HoPdSn (P6̄2m, No. 189) by r2SCAN -> mass density 10.12 g/cm3, energy relative to competing phases -98 meV/atom, N(E_F) 0.33 per eV per atom
SrZr₃O (Cmcm, No. 63) by r2SCAN -> B_0 62 GPa
CdAlSbTe (R3m, No. 160) by G0W0@r2SCAN (with r2SCAN's spin-orbit coupling added) -> calculated lowest direct G₀W₀ quasiparticle gap including SOC 1.74 eV, calculated E_g,dir − E_g (G0W0+SOC) 0.00 eV
Li₅GeP₃ (C2/c, No. 15), (100) surface plane by RPBE -> adsorption energy of atomic hydrogen at the GGA-RPBE level -0.06 eV, adsorption energy of atomic sulfur at the GGA-RPBE level -0.57 eV, RPBE adsorption energy difference E_ads(H) − E_ads(S) 0.51 eV
BaCaSb₃ (Pnna, No. 52) by r2SCAN+rVV10 -> net magnetic moment μ 0.0 μ_B/atom
FeAl2O4 (I41/amd) by r2SCAN -> mass density 4.29 g/cm3, energy relative to competing phases 49 meV/atom, cohesive energy (E_coh) 6.04 eV per atom; vs expt.: FeAl2O4 (spinel, Fd-3m): density = 4.26 g/cm³ (calculated from cell)
LiVN₂ (Pna2₁, No. 33) by r2SCAN -> shear modulus μ 51 GPa, elastic modulus 128 GPa
Cu₂ZnIn₂S₅ (Cm, No. 8), (010) surface plane, slab: large by the study of adsorption in HSE06+D4 (starting from r2SCAN's structures) -> sulfur adsorption energy E_ads at the HSE06-D4 level 0.28 eV